Calculated properties

ordered MgTe₀.₂₅Se₀.₅S₀.₂₅ (space group P4̄m2), (201) slab by r2SCAN => E_surf 0.60 J m⁻²
ScHBr₂ (space group P6₃/mmc) by r2SCAN => ρ 4.22 g/cm³, energy above the convex hull of competing phases 5 meV atom⁻¹, cohesive energy per atom 3.77 eV per atom
CuZnW₂O₈ (space group P1) by r2SCAN+U => magnetic moment 0.00 μB/atom
lead monotelluride (PbTe) (space group P6₃/mmc), (101̄3) slab by r2SCAN+rVV10 => E_surf 0.42 J m⁻²
Mg₂(BO₃)F (space group Pnma) by HSE06 => computed direct gap E_g^dir 6.63 eV
BaSI (space group C2/m) by r2SCAN+rVV10 => bulk modulus 24 GPa
IrSi (space group Pm-3m) by r2SCAN => magnetic moment 0.33 μB/atom
ordered Mg₀.₂Cd₀.₈S (space group I4̄) by r2SCAN+U => shear modulus G 18 GPa, Young's modulus 49 GPa
RbCO₂F (space group P2₁/c) by r2SCAN => V/N 17.5 Å³ per atom
ordered Cs₀.₄Li₀.₆Br (space group C2/m) by r2SCAN+rVV10 => ρ 3.75 g/cm³, energy above the convex hull of competing phases 7 meV atom⁻¹, cohesive energy per atom 3.24 eV per atom
LaMg₄Ni₂ (space group I4/mmm) by r2SCAN => V/N 19.3 Å³ per atom
wurtzite ZnTe (space group P63mc) by r2SCAN => ΔH_f -0.56 eV per atom; vs observed: ZnTe (cubic, F-43m): formation enthalpy = -120 kJ/mol